When the (11-20) facet of YAu2In in P63/mmc (film 9.4 angstroms in thickness) is calculated with SOGGA (remark: doubtful: it includes the strain energy of another functional's geometry), the surface energy per unit area is 1.24 J m⁻².